Crystal  Case  Functional  Remark  Result
α-cristobalite SiO2(101) with 4.9 single silanols per nm²  band of the Hf-O stretch of OH bonded to Hf (the 3rd highest in wavenumber of 3 such; one mode per cell) at the reacting site after the step O-Hf(C5H5)(OH)2* + H2O → O-Hf(OH)3* + CpH (earlier: HfCp(NMe2)3 binds at O-H and loses NMe2 as HNMe2, then H2O replaces the grafted group's NMe2 with OH, releasing HNMe2 (twice)), 1.6 nm² cell  rev-vdW-DF2  the product may have lower forms  mean bond distance of the stretching bonds 2.013 angstrom
hexagonal GaN  complex of B substituting for Ga and Ca substituting for Ga, total spin moment of 1 μB in the 0 charge state and 0 μB in the -1 charge state  DD-r2SCAN + one-dimensional multiphonon theory with HSE06 coupling  from an extrapolated curve; near or past the s-wave limit, so it only shows fast capture; such values missed their lab check badly, and real capture can be far faster  direct multiphonon hole capture cross-section at 300 K, charge state -1 1.2e-14 cm²